Calculated properties

As₄NiPd₃Ti₂Zr in Pm, No. 6 | r2SCAN meta-GGA | Drude plasma frequency 0.88 eV | rms band velocity at the Fermi level 1.74 ×10⁵ m/s | electrical resistivity times electron MFP 125 ×10⁻¹⁶ Ω m² | minimum plasma frequency 0.68 eV | ħω_p (max) 1.03 eV | resistivity–mean free path product along the best axis 98.2 ×10⁻¹⁶ Ω m²
Cl₂Cs₂F₂Hg in I4/mmm, No. 139 | r²SCAN+rVV10 | me* in the ab plane 0.75 m_e | conduction-band effective mass along c 0.40 m_e
AtBr₇Nb₃ in P3m1, No. 156 | r²SCAN+rVV10 | net spin moment 0.00 μB per atom
InSnTi₆ in Amm2, No. 38 | r2SCAN meta-GGA | mean net atomic charge of Ti from Bader analysis 0.55 e | mean net atomic charge of In from Bader analysis -1.53 e | mean net atomic charge of Sn from Bader analysis -1.76 e
PbS₆Ta₃ in P6₃/mcm, No. 193 | r2SCAN meta-GGA | principal component of the electric field gradient at the lead site -5.94 ×10²¹ V/m² | (Vxx − Vyy)/Vzz at the Pb site 0.00 | principal component of the electric field gradient at the sulfur site 2.16 ×10²¹ V/m² | (Vxx − Vyy)/Vzz at the S site 0.64 | magnitude of the S quadrupole coupling constant 3.63 MHz | highest zero-field quadrupole resonance frequency of the S nuclei 1.93 MHz
AgCa₂Pd₄Sb₃ in P4̄m2, No. 115 | r2SCAN meta-GGA | interband contribution to ε2 at 3 eV 8.2 | interband contribution to ε2 at 5 eV 6.1
Ba₂F₁₈Ni₇ in P1̄, No. 2 | r²SCAN+U | principal component of the electric field gradient at the barium site 2.26 ×10²¹ V/m² | (Vxx − Vyy)/Vzz at the Ba site 0.96 | magnitude of the Ba quadrupole coupling constant 12.9 MHz | highest zero-field quadrupole resonance frequency of the Ba nuclei 7.35 MHz
F₂MgMn₂O₈P₂ in P1̄, No. 2 | r²SCAN+U | elastic modulus c11 212 GPa | elastic modulus c12 44.9 GPa | elastic modulus c13 59.0 GPa | elastic modulus c22 242 GPa | elastic modulus c23 57.1 GPa | elastic modulus c33 122 GPa
YMnInSe3 in P21/m | r²SCAN+rVV10 | electron effective mass me* at 8° from the (001) normal 0.67 m_e | effective mass of electrons at an angle of 8° to the crystallographic a axis 1.3 m_e | conduction-band effective mass along b 1.4 m_e
Br₂CuO₂Sr₂ in I4/mmm, No. 139 | r²SCAN+rVV10 | elastic modulus c11 140 GPa | elastic modulus c12 60.4 GPa | elastic modulus c13 26.3 GPa | elastic modulus c33 30.3 GPa | elastic modulus c44 28.1 GPa | elastic modulus c66 66.6 GPa
Mg₅Rh₆Sb in Immm, No. 71 | r2SCAN meta-GGA | volume-normalised absorption cross-section of a small spherical particle in water over 400–700 nm 21 μm²/μm³ | volume-normalised absorption cross-section of a small spherical particle in water over 700–1350 nm 6.6 μm²/μm³
CdPtSr in Pnma, No. 62 | r2SCAN meta-GGA | Fermi-level DOS projected onto Sr 4d orbitals (per eV per Sr atom) 0.34 | Fermi-level DOS projected onto Pt 5d orbitals (per eV per Pt atom) 0.13 | Fermi-level DOS projected onto Cd 4d orbitals (per eV per Cd atom) 0.006